Calculated properties

Task: estimate the RS-DDH result for orthorhombic ordered FrMnBr0.5Cl2.5 (space group Amm2) (+0.8% [100] uniaxial strain) (remark: not the ground state).
Answer: net magnetic moment 1.00 μB per atom

Q: What does HSE06 hybrid DFT give for tetragonal NdPdGa6 (space group P4/mmm)?
A: The net magnetic moment is 0.45 μB per atom.